DFT results

| crystal | space group | case | theory | remark | conduction band minimum below the vacuum level [eV] | experiment |
|---|---|---|---|---|---|---|
| (001)-oriented scrutinyite-type tin dioxide surface | - | film thickness 13.1 Å | DFT (PBE) | - | 6.56 | SnO2 (rutile, P42/mnm): electron affinity 4.5 eV (approximate, from conduction band minimum versus vacuum) |
| (10-11)-oriented beryllium fluoride surface | P6222 | film thickness 13.3 Å | SCAN | - | 2.49 | - |
| In2SeS | - | sheet | PBE+D3 | doubtful | 4.48 | - |
| CdSnSb2 | R3m | (11-20) surface, 9.4 Å film | DFT (PBE) | - | 4.43 | - |
| (11-20)-oriented In2GaAs3 surface | P3m1 | film thickness 4.3 Å | DFT (PBE) | - | 3.65 | - |
| (111)-oriented cubic magnesium stannide surface | - | film thickness 15.6 Å | r2SCAN meta-GGA | - | 2.94 | - |
| Sn3S2Se4 | Cm | sheet, 2 layers | DFT (PBEsol) | doubtful | 5.22 | - |
| (10-10)-oriented wurtzite mercury telluride surface | - | film thickness 12.0 Å | DFT (PBEsol) | - | 4.46 | HgTe (F-43m): electron affinity 5.5 eV |
| (100)-oriented silica surface | P21 | film thickness 4.4 Å | revTPSS | - | 2.56 | SiO2 (phase not stated): electron affinity 0.9 eV |
| AlBN2 | Cm | (010) surface, 5.4 Å film | HSE06@PBE | - | 2.58 | - |
| Ge2SiC | P3m1 | (11-20) surface, 7.0 Å film | DFT (PBE) | - | 4.36 | - |
| (100)-oriented Ga3PAs2 surface | Imm2 | film thickness 5.9 Å | DFT (PBE) | - | 4.77 | - |